{"compound": "self-diffusion in pure bulk copper", "method": "RPBE+D4", "remark": "the same calculation in r2SCAN missed its lab check", "formation energy of the Cu vacancy [eV]": 1.71, "formation energy of the Cu self-interstitial [eV]": 3.99}
{"compound": "Cu self-diffusion along the coincidence interface of Cu(001) with TiN(001)", "system": "13:9 coincidence cell, rotation angle 33.7°, TiN strained by 1.5% and 1.5%", "method": "PBEsol", "remark": "the same calculation in r2SCAN missed its lab check; an idealized interface", "formation energy of the Cu vacancy [eV]": 0.24, "formation energy of the Cu self-interstitial [eV]": 0.47}
{"compound": "Cu self-diffusion along the coincidence interface of Cu(111) with bcc Ta(110)", "system": "14:10 surface cells in registry, relative rotation 10.2°, tantalum strained by 3.1% and -2.7%", "method": "RPBE", "remark": "the same calculation in r2SCAN missed its lab check; an idealized interface", "formation energy of the Cu vacancy [eV]": 0.58, "formation energy of the Cu self-interstitial [eV]": 1.21}
{"compound": "Cu self-diffusion along the coincidence interface of Cu(111) with O-terminated α-quartz SiO2(0001)", "system": "matched at 4:1 surface cells, rotated by 0°, SiO2 strained by 2.8% and 2.8%", "method": "PBEsol", "remark": "the same calculation in r2SCAN missed its lab check; an idealized interface", "formation energy of the Cu vacancy [eV]": 0.08, "formation energy of the Cu self-interstitial [eV]": 0.57}